Q: What does HISS give for a thin (001)-oriented layer of Sr2Sn intermetallic (ca. 10 Å thick, outermost strontium exchanged for barium)?
A: The EA is 1.88 eV.

Task: estimate the DFT-LDA result for a 2D form of PbAt2 (space group No. 166) (N = 3 layers).
Answer: EA 4.38 eV

Task: estimate the GGA-PBEsol result for a thin (110)-oriented layer of barium gold phosphide (Ba2AuP) (film thickness ~8 Å, plane indexed on the ordered lattice, Sb replacing the outermost P atoms).
Answer: EA 3.01 eV

Task: estimate the HISS result for a 2D form of AsSBr (space group No. 11) (N = 3 layers).
Answer: EA 4.69 eV